First-principles data

Within detailed balance with unit sticking on optB88-vdW//rev-vdW-DF2, CH3CHNCH3 on the (101) face of Al/Cu-terminated θ-CuAl2 (remark: the same calculation in rev-vdW-DF2 missed its lab check on binding energies) is found to have a log10 of the desorption rate constant in s⁻¹ (200 °C) of 3.7, a log10 of the desorption rate constant in s⁻¹ (300 °C) of 6.3 and a log10 of the desorption rate constant in s⁻¹ (400 °C) of 8.0.